First-principles data

Compound, Space group, Method, Result
tetragonal Ga1 Pt2 Si1 Sr1, P4/nmm, r²SCAN, resistivity–mean free path product along the worst axis 30.6 ×10⁻¹⁶ Ω m²
orthorhombic Cu1 Rh1 Zn6, Pmm2, r²SCAN, E_f -0.22 eV/atom
tetragonal Ga2 Pd9 Sn1, P4/mmm, r²SCAN, mean interband ε″ (800–2500 nm) 28
monoclinic La2 Li3 Pu1 Se6, C2/m, r²SCAN+rVV10, Pu spin moment magnitude (with SOC) 4.62 Bohr magnetons; total spin moment M_spin with spin–orbit coupling (SOC) 4.85 μB per formula unit